Within transition-state theory on r2SCAN+rVV10, the reaction [C4H7O2]* + MoO2Cl2 → Cl* + [C4H7O2]MoO2Cl* at a full inhibitor layer of butanoic acid (bound by nPrCOOH + OH* → C4H7O2* + H2O; 4.5 per nm²) on a-Al₂O₃ with an OH site density of 7.2 sites/nm² (in-plane cell area 1.11 nm², pressure of the gas 10 Pa) (remark: not checked against measurements; an unconfirmed saddle; in the adsorbed product the ligand only bridges to the surface; one patch of a glass that a learned potential made; the product can fall back, so it assumes a further step that takes 1 s; the slab has a lower form; with estimated vibrations) is found to have a log10 of the net rate per site in s⁻¹, ignoring competing reactions (250 °C) of -18.2, a log10 of the net rate per site in s⁻¹, ignoring competing reactions (400 °C) of -17.1 and a log10 of the net rate per site in s⁻¹, ignoring competing reactions (550 °C) of -16.4.

Within transition-state theory on ωB97M-V//r2SCAN+rVV10, the reaction Ru(tmm)(CO)3 → Ru(tmm)(CO)2* + CO (Ru(tmm)(CO)3 = tricarbonyl(trimethylenemethane)ruthenium) on amorphous SiO2 with 4.1 F per nm² (1.45 nm² cell, gas at 10 Pa) (remark: r2SCAN+rVV10 missed its lab check on sticking probabilities; a lower path may exist; one patch of a glass that a learned potential made; the slab has a lower form) is found to have a log10 of the net rate per site in s⁻¹, ignoring competing reactions (150 °C) of -15.1, a log10 of the net rate per site in s⁻¹, ignoring competing reactions (250 °C) of -12.1, a log10 of the net rate per site in s⁻¹, ignoring competing reactions (350 °C) of -10.1 and a log10 of the net rate per site in s⁻¹, ignoring competing reactions (450 °C) of -8.6.

Within transition-state theory on optB88-vdW//r2SCAN+rVV10, the reaction O-H* + Ru(EtCp)2 → O-Ru(EtCp)* + EtCpH (Ru(EtCp)2 = bis(ethylcyclopentadienyl)ruthenium) at a full inhibitor layer of trimethoxy(propyl)silane (bound by Si(nPr)(OMe)3 + H* → SiC5H13O2* + CH4O; 1.6 per nm²), less one molecule per cell, on a-Ta₂O₅ with an OH site density of 4.7 sites/nm² (in-plane cell area 1.27 nm², pressure of the gas 10 Pa) (remark: not checked against measurements; from a constrained structure, not a true saddle; one patch of a glass that a learned potential made; the product can fall back, so it assumes a further step that takes 1 s; the slab has a lower form; with estimated vibrations) is found to have a log10 of the net rate per site in s⁻¹, ignoring competing reactions (150 °C) of -7.8, a log10 of the net rate per site in s⁻¹, ignoring competing reactions (250 °C) of -8.4 and a log10 of the net rate per site in s⁻¹, ignoring competing reactions (350 °C) of -6.7.

Within transition-state theory on optB88-vdW//r2SCAN+rVV10, the reaction Mo(PhEt)2 → C16H19Mo* + H* (by C-H scission; Mo(PhEt)2 = bis(ethylbenzene)molybdenum) on bare W(110) (1.13 nm² cell, gas at 10 Pa) (remark: r2SCAN+rVV10 missed its lab check on sticking probabilities; a lower, reacted state exists; a structure isn't fully relaxed; assumes that the H is carried off; crowded by its periodic images; the adsorbed molecule has a nearly broken bond) is found to have a log10 of the net rate per site in s⁻¹, ignoring competing reactions (150 °C) of 2.4, a log10 of the net rate per site in s⁻¹, ignoring competing reactions (250 °C) of 3.8, a log10 of the net rate per site in s⁻¹, ignoring competing reactions (350 °C) of 4.0 and a log10 of the net rate per site in s⁻¹, ignoring competing reactions (450 °C) of 4.0.

Within transition-state theory on optB88-vdW//r2SCAN+rVV10, the reaction O-[C4H12NSi]* + Hf(NMe2)4 → O-Hf(NMe2)3* + [C4H12NSi]NMe2 (Hf(NMe2)4 = tetrakis(dimethylamido)hafnium) at a full inhibitor layer of bis(dimethylamino)dimethylsilane (bound by SiMe2(NMe2)2 + H* → SiC4H12N* + C2H7N; 1.7 per nm²) on a-HfO₂ with an OH site density of 6.7 sites/nm² (in-plane cell area 1.19 nm², pressure of the gas 10 Pa) (remark: not checked against measurements; a higher saddle may lie on the way; an unconfirmed saddle; one patch of a glass that a learned potential made; other bonds change too; with estimated vibrations) is found to have a log10 of the net rate per site in s⁻¹, ignoring competing reactions (150 °C) of -17.4, a log10 of the net rate per site in s⁻¹, ignoring competing reactions (250 °C) of -15.6 and a log10 of the net rate per site in s⁻¹, ignoring competing reactions (350 °C) of -14.3.

Within transition-state theory on r2SCAN+rVV10, the reaction MoO2Br2 → MoO2Br* + Br* (opening one of the surface's Si-Si bonds) on Si(100)-(2×1) with H-Si-Si-H surface dimers (one H per dimer atom) (in-plane cell area 1.18 nm², pressure of the gas 10 Pa) (remark: this method missed its lab check on sticking probabilities; a lower path may exist; the product can fall back, so it assumes a further step that takes 1 s; with estimated vibrations) is found to have a log10 of the net rate per site in s⁻¹, ignoring competing reactions (150 °C) of -18.2, a log10 of the net rate per site in s⁻¹, ignoring competing reactions (250 °C) of -16.5, a log10 of the net rate per site in s⁻¹, ignoring competing reactions (350 °C) of -16.0 and a log10 of the net rate per site in s⁻¹, ignoring competing reactions (450 °C) of -15.7.

The reaction HfCl4 → HfCl3* + Cl* at a full inhibitor layer of butylphosphonic acid (bound by BuPO3H2 → PC4H10O3* + ½ H2; 5.4 per nm²), less one molecule per cell, on bare Cu(111) (1.48 nm² cell, gas at 10 Pa) was studied in transition-state theory on rev-vdW-DF2//r2SCAN+rVV10 (remark: not checked against measurements; from a constrained structure, not a true saddle; the inhibitors move aside, over an unknown barrier; the reference layer relaxed to a lower form; the top may be a constrained point on the way into the layer; with estimated vibrations), where its log10 of the net rate per site in s⁻¹, ignoring competing reactions (150 °C) equals -9.8, its log10 of the net rate per site in s⁻¹, ignoring competing reactions (250 °C) equals -8.0 and its log10 of the net rate per site in s⁻¹, ignoring competing reactions (350 °C) equals -6.8.

Within transition-state theory on r2SCAN+rVV10, the reaction Ru(EtCp)(dmpd) → Ru(EtCp)* + dmpd* (Ru(EtCp)(dmpd) = (2,4-dimethylpentadienyl)(ethylcyclopentadienyl)ruthenium) at a full inhibitor layer of butanethiol (bound by BuSH → C4H9S* + ½ H2; 5.6 per nm²), less one molecule per cell, on bare (100) face of TiN (in-plane cell area 1.78 nm², pressure of the gas 10 Pa) (remark: not checked against measurements; from a constrained structure, not a true saddle; its electronic state is in doubt; the final products' energy is unknown; the inhibitors move aside, over an unknown barrier; the reference layer relaxed to a lower form; with estimated vibrations) is found to have a log10 of the net rate per site in s⁻¹, ignoring competing reactions (150 °C) of -96.7, a log10 of the net rate per site in s⁻¹, ignoring competing reactions (250 °C) of -78.5 and a log10 of the net rate per site in s⁻¹, ignoring competing reactions (350 °C) of -66.2.

Within transition-state theory on r2SCAN+rVV10, the reaction [C3H8N]* + HfCl4 → Cl* + [C3H8N]HfCl3* at a full inhibitor layer of trimethylamine (bound by NMe3 → C3H8N* + ½ H2; 3.2 per nm²) on bare Ru(0001) (1.57 nm² cell, gas at 10 Pa) (remark: not checked against measurements; from a constrained structure, not a true saddle; the product can fall back, so it assumes a further step that takes 1 s; the top may be a constrained point on the way into the layer; with estimated vibrations) is found to have a log10 of the net rate per site in s⁻¹, ignoring competing reactions (150 °C) of 1.7, a log10 of the net rate per site in s⁻¹, ignoring competing reactions (250 °C) of -0.1 and a log10 of the net rate per site in s⁻¹, ignoring competing reactions (350 °C) of -2.2.

Within transition-state theory on optB88-vdW//r2SCAN+rVV10, the reaction N-H* + Ru(C6H6)(chd) → N-Ru(C6H6)(chd·H)* (Ru(C6H6)(chd) = (benzene)(1,3-cyclohexadiene)ruthenium) at a full inhibitor layer of acetic acid (bound by AcOH + NH2* → C2H3O2* + NH3; 4.3 per nm²), less one molecule per cell, on amorphous Si3N4 with 4.3 NH2 and 4.3 NH per nm² (1.16 nm² cell, gas at 10 Pa) (remark: not checked against measurements; a spectator ligand has slipped on or left its metal; its edge-sharing tetrahedra may be unusually reactive; one patch of a glass that a learned potential made; the product can fall back, so it assumes a further step that takes 1 s; the slab has a lower form; with estimated vibrations) is found to have a log10 of the net rate per site in s⁻¹, ignoring competing reactions (150 °C) of -16.8, a log10 of the net rate per site in s⁻¹, ignoring competing reactions (250 °C) of -16.5 and a log10 of the net rate per site in s⁻¹, ignoring competing reactions (350 °C) of -16.3.

The reaction MoO2Cl* + H2 → (MoO2Cl·H2)* (with its H-H bond parted) on amorphous WO3 with 4.1 OH per nm² (a model of tungsten's native oxide), carrying the product of O-H* + MoO2Cl2 → O-MoO2Cl* + HCl (1.46 nm² cell, gas at 10 Pa) was studied in transition-state theory on HSE06-D3(BJ)//r2SCAN+rVV10 (remark: not checked against measurements; a spin crossing wasn't calculated; one patch of a glass that a learned potential made; the path was followed in a higher electronic state; the precursor's own reaction is doubtful; the product can fall back, so it assumes a further step that takes 1 s; with estimated vibrations), where its log10 of the net rate per site in s⁻¹, ignoring competing reactions (150 °C) equals -17.7, its log10 of the net rate per site in s⁻¹, ignoring competing reactions (250 °C) equals -13.8, its log10 of the net rate per site in s⁻¹, ignoring competing reactions (350 °C) equals -11.2 and its log10 of the net rate per site in s⁻¹, ignoring competing reactions (450 °C) equals -9.3.

The reaction O-H* + HfCl4 → O-HfCl3* + HCl on a-InGaZnO₄ with an OH site density of 6.9 sites/nm² (in-plane cell area 1.16 nm², pressure of the gas 10 Pa) was studied in transition-state theory on rev-vdW-DF2//r2SCAN+rVV10 (remark: this method missed its lab check on sticking probabilities; includes a rearrangement of the surface; one patch of a glass that a learned potential made; the adsorbed molecule has a nearly broken bond; the slab has a lower form), where its log10 of the net rate per site in s⁻¹, ignoring competing reactions (150 °C) equals -2.4, its log10 of the net rate per site in s⁻¹, ignoring competing reactions (250 °C) equals 0.5, its log10 of the net rate per site in s⁻¹, ignoring competing reactions (350 °C) equals 2.5 and its log10 of the net rate per site in s⁻¹, ignoring competing reactions (450 °C) equals 3.7.

Within transition-state theory on optB88-vdW//r2SCAN+rVV10, the reaction O-H* + Hf(OiPr)4 → O-Hf(OiPr)3* + iPrOH (Hf(OiPr)4 = tetraisopropoxohafnium) on a-TiO₂ with an OH site density of 4.1 sites/nm² (in-plane cell area 1.46 nm², pressure of the gas 10 Pa) (remark: r2SCAN+rVV10 missed its lab check on sticking probabilities; includes a surface proton's move; no saddle was found; one patch of a glass that a learned potential made; the path is probably at a poor site) is found to have a log10 of the net rate per site in s⁻¹, ignoring competing reactions (150 °C) of 1.1, a log10 of the net rate per site in s⁻¹, ignoring competing reactions (250 °C) of 3.9, a log10 of the net rate per site in s⁻¹, ignoring competing reactions (350 °C) of 4.0 and a log10 of the net rate per site in s⁻¹, ignoring competing reactions (450 °C) of 4.0.

The reaction Mo(NMe2)4 → C8H23MoN4* + H* (by C-H scission; Mo(NMe2)4 = tetrakis(dimethylamido)molybdenum) on bare Mo(110) (1.12 nm² cell, gas at 10 Pa) was studied in transition-state theory on optB88-vdW//r2SCAN+rVV10 (remark: r2SCAN+rVV10 missed its lab check on sticking probabilities; other bonds change too; the adsorbed molecule has a nearly broken bond; with estimated vibrations), where its log10 of the net rate per site in s⁻¹, ignoring competing reactions (150 °C) equals 4.2, its log10 of the net rate per site in s⁻¹, ignoring competing reactions (250 °C) equals 4.1, its log10 of the net rate per site in s⁻¹, ignoring competing reactions (350 °C) equals 4.1 and its log10 of the net rate per site in s⁻¹, ignoring competing reactions (450 °C) equals 4.1.